Simulation summary

| formula | symmetry | system | method | remark | result |
|---|---|---|---|---|---|
| MgYAl | P31m | - | PBEsol | - | density of states within about 0.4 eV of the Fermi level 0.402 states/eV per atom |
| Zr2Pd9Al | P4/mmm | neutral Al-on-Zr antisite defect, 24-atom supercell | BEEF-vdW | - | density of states within about 0.4 eV of the Fermi level 0.443 states/eV per atom |
| LaNi2In | P63/mmc | substitutional Y on the La site, 1/8 substitution | BEEF-vdW | doubtful: it includes the strain energy of another functional's geometry | substitution energy 0.02 eV |
| Ti4GeC2P | P-6m2 | neutral Ti vacancy (site 2 of 2), 32-atom cell, from the pure elements | BEEF-vdW | doubtful: it includes the strain energy of another functional's geometry | formation energy 4.82 eV |
| chalcopyrite magnesium silicon phosphide | - | substitutional Na on the Mg site, 1/16 substitution | r2SCAN50 | doubtful | net spin moment of the cell 1 μB |
| Si8SeS3 | Cm | - | r2SCAN+rVV10 | - | density 2.562 g/cm³; mean distance to the nearest neighbour 2.229 Å; lattice constant a 7.779 Å; lattice constant b 7.002 Å; lattice constant c 9.712 Å; β of the conventional cell 101.5 ° |
| SnSiO4 | Cc | - | PBEsol | doubtful | hole mass (harmonic mean over directions) 3.896 m_e |
| MgMoF5 | C2/c | - | PBEsol+DMFT | not the ground state | largest lasting moment of a d shell in the paramagnet 2.871 μB; largest instantaneous moment of a d shell 2.966 μB |